First-principles data

With PBEsol, we obtain for MoWO$_5$ (Amm2, orthorhombic) a lowest optical phonon at the zone centre (negative if imaginary) of 89.07 cm⁻¹.
Calculations on CaSn$_2$Se$_3$ (P-3m1, trigonal) with PBEsol yield a lowest optical phonon at the zone centre (negative if imaginary) of 54.06 cm⁻¹.
With r²SCAN, we obtain for BaTa$_2$F$_6$ (P-31m, trigonal) a lowest optical phonon at the zone centre (negative if imaginary) of 81.77 cm⁻¹.
With HISS, we obtain for TiCoSi (P-62m) (+2.4% uniaxial strain along [11-20]) a lowest optical phonon at the zone centre (negative if imaginary) of 81.15 cm⁻¹.